DFT results

According to r2SCAN+rVV10, W-terminated W2B(001) covered by Mg(0001) has a W_sep of 2.83 J/m^2, a work of adhesion (limited to the metal's work of cohesion) of 1.33 J/m^2, a Young contact angle θY of 0 deg and an interlayer distance at the interface of 2.38 Å.
At the r2SCAN+rVV10 level, F-43m CdS(100) deposited on Pa-3 RuS2(100) shows a W_sep of 1.02 J/m^2, a minimum atom–atom distance between film and substrate of 2.60 Å and a dipole potential step across the interface of -0.95 eV.
At the r2SCAN+rVV10 level, R-3m CuCrO2(1-102) deposited on C2/m Ga2O3(100) shows a W_sep of 1.97 J/m^2, a minimum atom–atom distance between film and substrate of 1.94 Å and a dipole potential step across the interface of -0.07 eV.
According to r2SCAN+rVV10, Pmc21 ScAlN2(010) [wurtzite (10-10)] deposited on Pca21 ZrO2(100) has a W_sep of 2.03 J/m^2, a minimum atom–atom distance between film and substrate of 2.05 Å and a dipole potential step across the interface of -2.06 eV.
At the r2SCAN+rVV10 level, F-43m AlP(111)A deposited on Fm-3m RaF2(111) shows a W_sep of 0.91 J/m^2, a minimum atom–atom distance between film and substrate of 1.79 Å and a dipole potential step across the interface of 1.10 eV.
At the r2SCAN+rVV10 level, Pm-3m HoTl(100) deposited on I4/mmm In(110) shows a W_sep of 2.28 J/m^2, a minimum atom–atom distance between film and substrate of 3.16 Å and a work function of HoTl minus that of In of -0.60 eV.
At the r2SCAN+rVV10 level, corundum-structured Al2O3(0001) covered by Cu3Au(111) (remark: this method failed a lab check: a work of adhesion's change between two substrates) shows a W_sep of 1.25 J/m^2, a work of adhesion (limited to the metal's work of cohesion) of 1.25 J/m^2 and a Young contact angle θY of 104 deg.
At the r2SCAN+rVV10 level, Pt(111) on Pt2Si(112) (ThH2 structure) shows a W_sep of 3.53 J/m^2, a work of adhesion (limited to the metal's work of cohesion) of 3.53 J/m^2, a Young contact angle θY of 47 deg and an interlayer distance at the interface of 2.05 Å.
At the r2SCAN+rVV10 level, F-43m BAs(110) deposited on P21/c Pb2O3(10-1) shows a W_sep of 2.32 J/m^2, a minimum atom–atom distance between film and substrate of 1.34 Å and a dipole potential step across the interface of -0.05 eV.
According to r2SCAN+rVV10, P63/mmc Ta2GaC(0001) deposited on P3121 GaPO4(0001) (remark: this method failed a lab check: work of separation) has a W_sep of 2.49 J/m^2.
According to r2SCAN+rVV10, P-4m2 AlInP2(001) [zincblende (100)] deposited on I4/mcm SrS2(112) has a W_sep of 0.92 J/m^2, a minimum atom–atom distance between film and substrate of 2.52 Å and a dipole potential step across the interface of 0.91 eV.
At the r2SCAN+rVV10 level, Im-3m K(110) deposited on Pm-3m FeCo(110) shows a W_sep of 1.18 J/m^2, a minimum atom–atom distance between film and substrate of 3.08 Å and a work function of K minus that of FeCo of -2.58 eV.
According to r2SCAN+rVV10, P42/mnm TiO2(100) deposited on Pa-3 ZnSe2(100) has a W_sep of 0.52 J/m^2, a minimum atom–atom distance between film and substrate of 2.12 Å and a dipole potential step across the interface of 0.44 eV.
According to r2SCAN+rVV10, R-3m TlSbTe2(01-12) on C2/c VS4(11-1) has a W_sep of 0.31 J/m^2, a minimum atom–atom distance between film and substrate of 3.10 Å and a dipole potential step across the interface of 0.01 eV.
According to r2SCAN+rVV10, MgSiN2(010) covered by Ru(0001) (remark: this method failed its lab check) has a W_sep of 2.33 J/m^2, a work of adhesion (limited to the metal's work of cohesion) of 2.33 J/m^2 and a Young contact angle θY of 106 deg.
In the lab, Au on SiO2 shows a work of adhesion of 0.246 J/m² (1373 K, liquid metal, in high vacuum, sessile drop). According to r2SCAN+rVV10, quartz-structured SiO2(0001) covered by Au(111) (remark: this method failed a lab check: a work of adhesion's change between two substrates) has a W_sep of 0.35 J/m^2, a work of adhesion (limited to the metal's work of cohesion) of 0.35 J/m^2 and a Young contact angle θY of 136 deg.
At the r2SCAN+rVV10 level, P4/mmm TaRu(101) deposited on P63/mmc Cr2AlC(10-10) shows a W_sep of 3.26 J/m^2, a minimum atom–atom distance between film and substrate of 2.10 Å and a work function of TaRu minus that of Cr2AlC of 0.17 eV.
According to r2SCAN+rVV10, P-3m1 CaZn2P2(0001) deposited on Fm-3m ZrO2(111) has a W_sep of 0.56 J/m^2, a minimum atom–atom distance between film and substrate of 2.03 Å and a dipole potential step across the interface of 0.81 eV.
According to r2SCAN+rVV10, Cmcm CaPtO3(010) on Pmc21 AlInN2(010) [wurtzite (10-10)] has a W_sep of 2.26 J/m^2, a minimum atom–atom distance between film and substrate of 2.06 Å and a dipole potential step across the interface of 2.52 eV.
According to r2SCAN+rVV10, Pmn21 Cu2CdGeS4(010) on Pmn21 Cu2CdSiSe4(010) has a W_sep of 0.70 J/m^2, a minimum atom–atom distance between film and substrate of 2.27 Å and a dipole potential step across the interface of 0.04 eV.
At the r2SCAN+rVV10 level, C2/m AlNbO4(001) deposited on I4/mmm Nd2O2Te(101) shows a W_sep of 0.64 J/m^2, a minimum atom–atom distance between film and substrate of 1.81 Å and a dipole potential step across the interface of 0.88 eV.
At the r2SCAN+rVV10 level, P63/mmc Nb4AlC3(0001) on P63/mcm Hf5Si3(10-10) shows a W_sep of 4.31 J/m^2, a minimum atom–atom distance between film and substrate of 2.64 Å and a work function of Nb4AlC3 minus that of Hf5Si3 of 0.05 eV.
According to r2SCAN+rVV10, P-3m1 MgAl2C2(10-11) deposited on Pnma Sr2Si(001) has a W_sep of 0.96 J/m^2, a minimum atom–atom distance between film and substrate of 2.68 Å and a dipole potential step across the interface of 0.72 eV.
At the r2SCAN+rVV10 level, Pm-3m ZrRu(110) on Fm-3m CeO2(110) (remark: this method failed a lab check: work of separation) shows a W_sep of 2.55 J/m^2.